DFT results

DFT-PBE predicts that orthorhombic ordered W0.5Mo0.5O3 (Amm2) has a lattice parameter along the a axis of 7.409 Å, a cell parameter along the b axis of 5.567 Å, a c-axis length of 5.610 Å, a density of 5.394 g cm⁻³, a mean nearest-neighbour (NN) spacing of 1.787 Å and a shortest O nearest-neighbour distance of 1.727 Å.